Calculated properties

Q: What does harmonic transition-state theory on RPBE//rev-vdW-DF2 give for the Langmuir–Hinshelwood step MoOCl4* + AlH3* → AlH3Cl* + MoOCl3* on Mo(110) (remark: the barrier may be far too high, as the path may not begin at the reactant's lowest pose; only an estimate, as no saddle converged)?
A: The log10 of the forward rate constant in s⁻¹ (200 °C, per site at unit coverages) is 3.1, the log10 of the forward rate constant in s⁻¹ (300 °C, per site at unit coverages) is 4.7 and the log10 of the forward rate constant in s⁻¹ (400 °C, per site at unit coverages) is 5.7.

Task: estimate the harmonic transition-state theory on r2SCAN+rVV10//rev-vdW-DF2 result for the loss of one H atom from adsorbed CH2C(O)O to the Ir(111) surface, leaving CHC(O)O* and H* (remark: the same calculation in rev-vdW-DF2 missed its lab check on barriers).
Answer: log10 of the forward rate constant in s⁻¹ (200 °C) 6.6, log10 of the forward rate constant in s⁻¹ (300 °C) 7.9, log10 of the forward rate constant in s⁻¹ (400 °C) 8.8 and log10 of the backward rate constant in s⁻¹ (300 °C, per site at unit coverages) 8.2

Task: estimate the harmonic transition-state theory on rev-vdW-DF2 result for the loss of one H atom from adsorbed CH2CC to the Rh(211) surface, leaving CHCC* and H* (remark: this method missed its lab check on barriers).
Answer: log10 of the forward rate constant in s⁻¹ (200 °C) 4.6, log10 of the forward rate constant in s⁻¹ (300 °C) 6.1, log10 of the forward rate constant in s⁻¹ (400 °C) 7.2 and log10 of the backward rate constant in s⁻¹ (300 °C, per site at unit coverages) 7.1

Task: estimate the harmonic transition-state theory on r2SCAN+rVV10//rev-vdW-DF2 result for the reaction Ru(Me-amd)(CO)* → Ru(CO)* + Me-amd* on Ru(10-11) (Me-amd: N,N'-dimethylacetamidinate) (remark: the same calculation in rev-vdW-DF2 missed its lab check on barriers; close to its periodic image, so may depend on the cell's size).
Answer: log10 of the forward rate constant in s⁻¹ (200 °C) 9.2, log10 of the forward rate constant in s⁻¹ (300 °C) 10.1 and log10 of the forward rate constant in s⁻¹ (400 °C) 10.8

Q: What does harmonic transition-state theory on r2SCAN+rVV10//rev-vdW-DF2 give for the reaction Ti(cyclo[CCHCHCHCHCH])* → Ti* + cyclo[CCHCHCHCHCH]* on Si-terminated C49-TiSi2(021) (axes a < c < b) (remark: the same calculation in rev-vdW-DF2 missed its lab check on barriers)?
A: The log10 of the forward rate constant in s⁻¹ (200 °C) is -9.3, the log10 of the forward rate constant in s⁻¹ (300 °C) is -5.4, the log10 of the forward rate constant in s⁻¹ (400 °C) is -2.6 and the log10 of the backward rate constant in s⁻¹ (300 °C, per site at unit coverages) is 1.9.

Q: What does harmonic transition-state theory on optB88-vdW//rev-vdW-DF2 give for adsorbed SiH4 + adsorbed I → adsorbed SiH3 + adsorbed HI on Si-terminated Mo3Si(110) (remark: the same calculation in rev-vdW-DF2 missed its lab check on barriers)?
A: The log10 of the forward rate constant in s⁻¹ (200 °C, per site at unit coverages) is -2.5, the log10 of the forward rate constant in s⁻¹ (300 °C, per site at unit coverages) is 0.4, the log10 of the forward rate constant in s⁻¹ (400 °C, per site at unit coverages) is 2.5 and the log10 of the backward rate constant in s⁻¹ (300 °C, per site at unit coverages) is 9.6.

Task: estimate the harmonic transition-state theory on RPBE//rev-vdW-DF2 result for the reaction Al(C2H5)3Cl* + TiCpCl2* → Ti(C2H5)CpCl2* + Al(C2H5)2Cl* on Al-terminated γ-TiAl(110) (remark: may include the slab's own magnetism; a lower path, on which other bonds change too, may exist; only an estimate, as no saddle converged; further bonds break past the saddle).
Answer: log10 of the forward rate constant in s⁻¹ (200 °C, per site at unit coverages) -9.3, log10 of the forward rate constant in s⁻¹ (300 °C, per site at unit coverages) -5.6 and log10 of the forward rate constant in s⁻¹ (400 °C, per site at unit coverages) -2.9

Q: What does harmonic transition-state theory on rev-vdW-DF2 give for the reaction Mo(N(CH3)2)(NH)* → Mo(N(CH3)2)* + NH* on Mo/N-terminated β-Mo2N(001) (remark: this method missed its lab check on barriers)?
A: The log10 of the forward rate constant in s⁻¹ (200 °C) is -2.5, the log10 of the forward rate constant in s⁻¹ (300 °C) is 0.2, the log10 of the forward rate constant in s⁻¹ (400 °C) is 2.1 and the log10 of the backward rate constant in s⁻¹ (300 °C, per site at unit coverages) is 6.4.

Task: estimate the harmonic transition-state theory on r2SCAN+rVV10//rev-vdW-DF2 result for the reaction CH2NH2* → CH2* + NH2* on Si-terminated CoSi2(111) (remark: the same calculation in rev-vdW-DF2 missed its lab check on barriers).
Answer: log10 of the forward rate constant in s⁻¹ (200 °C) 7.0, log10 of the forward rate constant in s⁻¹ (300 °C) 8.2, log10 of the forward rate constant in s⁻¹ (400 °C) 9.0 and log10 of the backward rate constant in s⁻¹ (300 °C, per site at unit coverages) -1.3

Task: estimate the harmonic transition-state theory on rev-vdW-DF2 result for the reaction of adsorbed NH3 with adsorbed I to form adsorbed NH2 and adsorbed HI on the Si-terminated (112) surface of MoSi2 in the tetragonal structure (remark: this method missed its lab check on barriers; a lower minimum lies just before the saddle).
Answer: log10 of the forward rate constant in s⁻¹ (200 °C, per site at unit coverages) 2.0, log10 of the forward rate constant in s⁻¹ (300 °C, per site at unit coverages) 4.0 and log10 of the forward rate constant in s⁻¹ (400 °C, per site at unit coverages) 5.4

Task: estimate the harmonic transition-state theory on rev-vdW-DF2 result for cyclo[CCHCHCHCH]* -> cyclo[CCCHCHCH]* + H* on Al-terminated RuAl(100) (remark: this method missed its lab check on barriers).
Answer: log10 of the forward rate constant in s⁻¹ (200 °C) -3.2, log10 of the forward rate constant in s⁻¹ (300 °C) -0.4, log10 of the forward rate constant in s⁻¹ (400 °C) 1.6 and log10 of the backward rate constant in s⁻¹ (300 °C, per site at unit coverages) -0.9

Q: What does harmonic transition-state theory on r2SCAN+rVV10//rev-vdW-DF2 give for the reaction CH3N(C)CH2CNCH* + O* → CH3N(C)CH2CNC* + OH* on Ni(111) (remark: the same calculation in rev-vdW-DF2 missed its lab check on barriers)?
A: The log10 of the forward rate constant in s⁻¹ (200 °C, per site at unit coverages) is 1.8, the log10 of the forward rate constant in s⁻¹ (300 °C, per site at unit coverages) is 3.9, the log10 of the forward rate constant in s⁻¹ (400 °C, per site at unit coverages) is 5.3 and the log10 of the backward rate constant in s⁻¹ (300 °C, per site at unit coverages) is 2.4.

Q: What does harmonic transition-state theory on RPBE//rev-vdW-DF2 give for the surface step CH2NH2(ads) → CHNH2(ads) + H(ads) on CsCl-structured RuSi(110) with mixed Ru/Si termination?
A: The log10 of the forward rate constant in s⁻¹ (200 °C) is 4.1, the log10 of the forward rate constant in s⁻¹ (300 °C) is 5.6, the log10 of the forward rate constant in s⁻¹ (400 °C) is 6.6 and the log10 of the backward rate constant in s⁻¹ (300 °C, per site at unit coverages) is 5.4.

Q: What does harmonic transition-state theory on optB88-vdW//rev-vdW-DF2 give for Si3H8* → SiH3SiH2* + SiH3* on the Sc/Si-terminated ScSi(010) surface (lattice parameters c < a < b) (remark: the same calculation in rev-vdW-DF2 missed its lab check on barriers; it probably has a faster way to split)?
A: The log10 of the forward rate constant in s⁻¹ (200 °C) is 12.8, the log10 of the forward rate constant in s⁻¹ (300 °C) is 13.0, the log10 of the forward rate constant in s⁻¹ (400 °C) is 13.1, the log10 of the backward rate constant in s⁻¹ (300 °C, per site at unit coverages) is 5.8 and the log10 of the reaction probability per collision from the gas (300 °C) is 0.0.

Q: What does harmonic transition-state theory on rev-vdW-DF2 give for cleavage of iodine from surface-bound NbI4, with NbI3 and I both staying adsorbed, on NbSi2(10-12) terminated by silicon (remark: this method missed its lab check on barriers; the surface itself rearranges)?
A: The log10 of the forward rate constant in s⁻¹ (200 °C) is 10.4, the log10 of the forward rate constant in s⁻¹ (300 °C) is 10.8, the log10 of the forward rate constant in s⁻¹ (400 °C) is 11.1 and the log10 of the backward rate constant in s⁻¹ (300 °C, per site at unit coverages) is 7.2.

Task: estimate the harmonic transition-state theory on r2SCAN+rVV10//rev-vdW-DF2 result for NH3* + Cl* → NH2* + HCl* on Al-terminated θ-CuAl2(001) (remark: the same calculation in rev-vdW-DF2 missed its lab check on barriers; a lower minimum lies just before the saddle).
Answer: log10 of the forward rate constant in s⁻¹ (200 °C, per site at unit coverages) -5.3, log10 of the forward rate constant in s⁻¹ (300 °C, per site at unit coverages) -2.2 and log10 of the forward rate constant in s⁻¹ (400 °C, per site at unit coverages) 0.0

Q: What does harmonic transition-state theory on RPBE//rev-vdW-DF2 give for the elementary step Ta(N(CH3)2)_ad → Ta_ad + N(CH3)2_ad on aluminum-terminated Al3Ta(110) (remark: no saddle was found on the path)?
A: The log10 of the forward rate constant in s⁻¹ (200 °C) is 1.3, the log10 of the forward rate constant in s⁻¹ (300 °C) is 3.2, the log10 of the forward rate constant in s⁻¹ (400 °C) is 4.6 and the log10 of the backward rate constant in s⁻¹ (300 °C, per site at unit coverages) is 10.9.